Within PET-MAD-S 1.6 (machine-learned potential), TaNbW2As8 (Cm) (-3% biaxial strain in the (100) plane, other dimensions held) is found to have an energy relative to the unstrained cell of 28.46 meV/atom and a mean in-plane stress, positive in tension of -9.204 GPa. Within GFN1-xTB (tight binding), MoZrS$_{4}$ (P$\bar{6}$m2, #187) (biaxial ε$_{∥}$ = -2.4%, (0001) plane) (remark: doubtful: it relaxed to a cell whose proportions differ from the given one's by over 8%) is found to have an energy relative to the unstrained cell of 12.85 meV/atom and a mean in-plane stress, positive in tension of -4.596 GPa.